Calculated properties

Mg2ZnO3 (space group Immm) by r2SCAN+rVV10 -> elastic shear modulus 113 GPa, Young's modulus E 281 GPa
Pt4Cu3Al (space group I4/mmm, no. 139) by r2SCAN meta-GGA -> elastic shear modulus 69 GPa, Young's modulus E 187 GPa
BaSr5O6 (space group C2/m, no. 12) by r2SCAN meta-GGA -> elastic shear modulus 54 GPa, Young's modulus E 135 GPa
Ti8Sn (space group Cmcm, no. 63) by r2SCAN+rVV10 -> elastic shear modulus 44 GPa, Young's modulus E 117 GPa
YNbGe (space group P4/nmm, no. 129) by r2SCAN+rVV10 -> elastic shear modulus 57 GPa, Young's modulus E 145 GPa
Ca4Te3S (space group P4/mmm) by r2SCAN+rVV10 -> elastic shear modulus 30 GPa, Young's modulus E 73 GPa
Sr2Bi3 (space group Pnna, no. 52) by r2SCAN meta-GGA -> elastic shear modulus 17 GPa, Young's modulus E 44 GPa
Ag2HfF6 (space group P-62m, no. 189) by r2SCAN meta-GGA -> elastic shear modulus 19 GPa, Young's modulus E 54 GPa
La2Ni2Zn (space group Immm, no. 71) by DFT (PBEsol) -> elastic shear modulus 22 GPa, Young's modulus E 61 GPa
Ca2Au6Sb (space group P-3) by r2SCAN meta-GGA -> elastic shear modulus 15 GPa, Young's modulus E 43 GPa
Cd2SnAs4 (space group Pnma, no. 62) by r2SCAN meta-GGA -> elastic shear modulus 20 GPa, Young's modulus E 54 GPa
PbBiSe2F (space group P4/nmm, no. 129) by r2SCAN+rVV10 -> elastic shear modulus 22 GPa, Young's modulus E 57 GPa
Nb2Te2S (space group P21/m, no. 11) by r2SCAN+rVV10 -> elastic shear modulus 40 GPa, Young's modulus E 100 GPa
pyrochlore Lu2V2O7 (space group Fd-3m) by r2SCAN meta-GGA -> elastic shear modulus 99 GPa, Young's modulus E 258 GPa
Y4Ti3SnO14 (space group R-3m, no. 166) by r2SCAN+U -> elastic shear modulus 108 GPa, Young's modulus E 275 GPa
Sc2RuAu (space group Fm-3m, no. 225) by r2SCAN+rVV10 -> elastic shear modulus 33 GPa, Young's modulus E 91 GPa